With r2SCAN meta-GGA, we obtain for CePtZn [Pnma] an E_f of -0.94 eV atom⁻¹.

Calculations on ordered Cd₀.₈Zn₀.₂Se [R3m] with r2SCAN meta-GGA yield a BTE-calculated LTC along the a axis at 300 K using r2SCAN of 4.52 W m⁻¹ K⁻¹, a κ_lat,b (300 K, BTE, r2SCAN) of 4.52 W m⁻¹ K⁻¹, a c-axis lattice thermal conductivity at 300 K from the Boltzmann transport equation with r2SCAN of 4.51 W m⁻¹ K⁻¹, a r2SCAN BTE mean free path Λ_50 at 50% thermal conductivity accumulation at 300 K of 97.4 nm, a κ_L (avg., isotopically pure, 300 K, r2SCAN-BTE) of 4.59 W m⁻¹ K⁻¹ and a τ_4ph⁻¹/τ_tot⁻¹ for heat-carrying modes (r2SCAN-BTE, T = 300 K) of 26.6 %.

Calculations on Sr₂CaGe₂N₂ [P2₁/m] with r2SCAN with the coupling to phonons yield a γ (r2SCAN) of 2.79 mJ/(mol K²).

With r2SCAN meta-GGA, we obtain for the (011) facet of RbNa₂NbO₄ [P2₁/m] (remark: perhaps lowered by a distortion) a specific surface energy of 0.35 J m-2.